Compound & Space group & System & Method & Remark & Result \\
\hline
Ta4Ga3Al & Pmm2 & - & PET-OMat-S (machine-learned potential) & - & bulk modulus K 158 GPa \\
Ti2Ta5 & I4/mmm & -1.2% biaxial strain in the (100) plane & DFT-r2SCAN & - & atomic volume 18 Å3/atom \\
Li₆PO₅I & #216 & - & DFT (LDA) & - & lowest zone-centre optic mode frequency (negative when imaginary) 126.6 cm-1 \\
Bi₂Zn₂TlRb & #164 & - & DFT (LDA) & doubtful: it includes the strain energy of another functional's geometry & heat of formation -0.1 eV atom⁻¹ \\